monoclinic C13H11N3O5 (space group #4) | r²SCAN+rVV10 | electrons per atom (filled shells, N 2p): 2.8 | band centre from the valence band top (filled shells, N 2p): -5.56 eV
orthorhombic TiFeBiPbO6 (space group #44) | r²SCAN+U shifted to the HSE06 gap | onset of direct absorption at 1 per μm: 3.60 eV | computed onset above band gap: 0.81 eV | onset of direct absorption at 10 per μm: 4.08 eV | direct absorption at 589 nm: 0.00 per μm | efficiency of an ideal solar cell 0.5 μm thick by direct absorption: 0.7 %
tetragonal Ga2RhNiCo2Mn2 (space group #115) | r²SCAN | unscreened plasma energy of free electrons: 4.20 eV | lowest plasmon: 15.34 eV | sunlight absorbed by an opaque piece: 48 % | daylight through a 10 nm film: 21 % | width of hyperbolic range: 0.00 eV | mean interband ε2 from 800 to 2500 nm: 21
orthorhombic Rh2V3Ta3 (space group #25) | r²SCAN | volume: 15.3 Å³ per atom